With HISS, we obtain for Fe on Ti's site in anatase TiO2 (space group I41/amd) (net spin 4 μB at charge 0 and 5 μB at charge -1) (remark: such values missed their lab check) a PL FWHM (0 K, electron capture, initial charge 0) of 0.66 eV. With HISS, we obtain for Re(Al) in α-Al2O3 (space group No. 167) (total spin moment of 1 μB in the -1 charge state and 0 μB in the -2 charge state) (remark: such values missed their lab check) a full width at half maximum of the emission band at 0 K for hole capture at charge -2 of 0.69 eV.